{"formula": "K2NiF4-type F4Rb2Zn", "xc": "r2SCAN+rVV10", "density [g/cm^3]": 4.54, "E_compound − E_competing phases [meV/atom]": -10, "atomization energy per atom [eV/atom]": 3.89}
{"formula": "AsSr2Te4Tl", "sg": "Cm", "xc": "r2SCAN+rVV10", "density [g/cm^3]": 5.69, "E_compound − E_competing phases [meV/atom]": 48, "atomization energy per atom [eV/atom]": 3.46}
{"formula": "BN2Sm", "sg": "R-3m", "xc": "r²SCAN", "density [g/cm^3]": 5.16, "E_compound − E_competing phases [meV/atom]": 84, "measured": "BN2Sm (monoclinic): density = 6.52 g/cm³ (experimental density)"}
{"formula": "L21 GaPd2Sc", "xc": "r²SCAN", "density [g/cm^3]": 8.55, "E_compound − E_competing phases [meV/atom]": -12, "atomization energy per atom [eV/atom]": 4.65, "DOS at E_F [per eV per atom]": 0.47}
{"formula": "DyH2", "sg": "Fm-3m", "xc": "r²SCAN", "density [g/cm^3]": 7.86, "DOS at E_F [per eV per atom]": 0.21, "measured": "density = 7.76 g/cm³ (fluorite)"}
{"formula": "Pb2HgBr6", "sg": "P-1", "xc": "rev-vdW-DF2", "density [g/cm^3]": 5.94}
{"formula": "AlRbSi", "sg": "P4/nmm", "xc": "r²SCAN", "density [g/cm^3]": 2.87, "E_compound − E_competing phases [meV/atom]": -30, "atomization energy per atom [eV/atom]": 3.12, "DOS at E_F [per eV per atom]": 0.16}
{"formula": "BeLiSi", "sg": "P4/nmm", "xc": "r²SCAN", "density [g/cm^3]": 1.80, "atomization energy per atom [eV/atom]": 3.36, "DOS at E_F [per eV per atom]": 0.244}